Computed values

| formula | space group | case | method | remark | result |
|---|---|---|---|---|---|
| trigonal RhCoCu2Al6 | P3m1, no. 156 | - | DFT (PBEsol) | without LO-TO splitting | highest Γ-point phonon frequency 374 cm-1 |
| tetragonal Li3Hg2In3S8 | P-4, no. 81 | - | HISS | - | calculated E_gap 2.84 eV |
| tetragonal thorium nitride chloride(100) surface | P4/nmm, no. 129 | 12.1 Å thick layer | r2SCAN meta-GGA | - | surface energy 0.98 J/m^2 |
| BaIrO4 | C2/c | - | vdW-DF-C09 | doubtful: it includes the strain energy of another functional's geometry | formation energy -1.70 eV atom⁻¹ |
| KCaBrI2 | P21/m | (010) surface, 9.1 Å film | DFT-LDA | doubtful: it includes the strain energy of another functional's geometry | surface energy 0.30 J/m^2 |
| tetragonal LaTiAlGe2 | I-4m2, no. 119 | vanadium at the titanium position, substituted fraction x = 1/5 | r2SCAN meta-GGA | - | electronic DOS in a window of about ±0.4 eV centered on the Fermi energy 0.650 states/eV per atom; spin polarization ratio near the Fermi energy 1.83 %; net spin magnetization integrated over the cell 1.809 μ_B; maximum spin magnetic moment on a single atom 2.293 μ_B |
| monoclinic Ca2HfTaN4 | P2/m, no. 10 | point defect O_N (next to 3 Ca, 2 Hf and 1 Ta), substituted fraction x = 1/16 | HSE06 hybrid DFT | - | electronic DOS in a window of about ±0.4 eV centered on the Fermi energy 0.183 states/eV per atom |
| tetragonal AgIn2Sn2(100) surface | I4mm, no. 107 | 13.0 Å thick layer | HSE06 hybrid DFT | - | calculated E_gap 0.00 eV |
| Cu2Cr3SbS8 | R-3m | neutral S-on-Cu antisite, 28-atom cell, from the pure elements | DFT (PBEsol) | - | formation enthalpy 2.30 eV |
| tetragonal MgAuZn2 | I-4m2, no. 119 | - | HSE06 hybrid DFT | doubtful: it includes the strain energy of another functional's geometry | formation energy -0.25 eV atom⁻¹ |
| Pb5Sn2Se7 | Immm | neutral Se vacancy (site 3 of 4), 28-atom cell | r²SCANh | - | calculated largest Eg near the Fermi energy 0.328 eV; calculated E_LUMO − E_HOMO 0.328 eV |
| monoclinic Ga2Al4As5Sb | Cm, no. 8 | point defect Si_As (site 2 of 5), substituted fraction x = 1/15 | r2SCAN meta-GGA | - | cell parameter a 13.56 Å; lattice parameter b 4.034 Å; cell length c 11.59 Å; mean dopant-site bond length (CN = 4) 2.404 Å; volume change per atom -0.058 % |
| HfZrZn4 | F-43m | Ti substituting for Hf, 1 in 4 | DFT (PBEsol) | - | ΔE_sub -0.13 eV |
| rhombohedral Na2TcI6 | R-3, no. 148 | 2D sheet, 2-layer slab | r2SCAN meta-GGA | - | electronic DOS in a window of about ±0.2 eV centered on the Fermi energy 1.119 states/eV per atom |
| tetragonal LaY2Pd9 | P4/mmm, no. 123 | point defect Sc_Y, substituted fraction x = 1/4 | OFR2 | - | electronic DOS in a window of about ±0.4 eV centered on the Fermi energy 0.541 states/eV per atom |
| tetragonal NaLiPo | P4/nmm, no. 129 | point defect Cd_Li, substituted fraction x = 1/8 | DFT (PBEsol) | - | ΔE_sub 1.87 eV |
| orthorhombic Ag2CdSiSe2Te2 | Fmm2, no. 42 | - | r2SCAN meta-GGA | - | calculated largest Eg near the Fermi energy 0.425 eV; calculated E_LUMO − E_HOMO 0.425 eV |
| rhombohedral Rb2MnHgCl6 | R-3, no. 148 | - | HSE12s | not the ground state | maximum spin magnetic moment on a single atom 4.619 μ_B |
| cubic MnAuCuAl(110) surface | F-43m, no. 216 | 8.6 Å thick layer | MACE-MPA-0 (machine-learned potential) | - | surface energy 1.13 J/m^2 |
| tetragonal La8Si5As | I-4, no. 82 | point defect B_i^{×}, 28-atom supercell | r2SCAN meta-GGA | - | electronic DOS in a window of about ±0.4 eV centered on the Fermi energy 0.563 states/eV per atom |
| orthorhombic ZrCuGe | Pnma, no. 62 | point defect Hf_Zr, substituted fraction x = 1/8 | HSE06 hybrid DFT | - | ΔE_sub 0.34 eV |
| tetragonal MgY2AlN | P4/mmm, no. 123 | - | DFT-LDA | - | electronic DOS in a window of about ±0.4 eV centered on the Fermi energy 0.264 states/eV per atom |
| W5Mo | C2/m | (100) surface, 4.7 Å film | DFT (PBEsol) | doubtful: this method may have relaxed the cell to another structure than the given one | work function φ 4.28 eV |
| tetragonal HfPd5Al | P4/mmm, no. 123 | point defect Pt_Pd (12-fold site), substituted fraction x = 1/20 | HISS | - | electronic DOS in a window of about ±0.4 eV centered on the Fermi energy 0.143 states/eV per atom |
| monoclinic Lu3ScH4O4Se4 | Cm, no. 8 | - | AM05 | - | electron effective mass 1.28 m_e |
| AuIn2 | Fm-3m | W substituting for Au, 1 in 8 | r²SCAN+SOC | - | electronic DOS in a window of about ±0.4 eV centered on the Fermi energy 0.367 states/eV per atom |
| tetragonal SrCuZnGe2 | P4/nmm, no. 129 | - | HSE03 | doubtful | electronic DOS in a window of about ±0.2 eV centered on the Fermi energy 0.263 states/eV per atom |
| cubic HfAuCu4 | F-43m, no. 216 | point defect Sc_Hf, substituted fraction x = 1/4 | HSE06 hybrid DFT | - | electronic DOS in a window of about ±0.4 eV centered on the Fermi energy 0.339 states/eV per atom |
| monoclinic Au5Ag4In3 | Cm, no. 8 | point defect V_In^{×} (next to 3 Ag, 3 Au and 6 In), pure-element reservoirs, 36-atom supercell | DFT (PBEsol) | doubtful: a label or description may not fit the structure that was computed | formation enthalpy 0.71 eV |
| tetragonal Y2CdSe4 | I41/amd, no. 141 | point defect P_Se, substituted fraction x = 1/16 | DFT (PBEsol) | - | calculated largest Eg near the Fermi energy 0.311 eV; calculated E_LUMO − E_HOMO 0.000 eV |
| tetragonal BaCuAlSi2 | I-4m2, no. 119 | point defect Zn_Si, substituted fraction x = 1/10 | SevenNet-0 (machine-learned potential) | - | ΔE_sub 0.17 eV |
| tetragonal La2Ir4RhGe3 | P-4m2, no. 115 | point defect Ir_Ge^{×} (4-fold site), 30-atom supercell | HSE12s | - | electronic DOS in a window of about ±0.4 eV centered on the Fermi energy 0.456 states/eV per atom |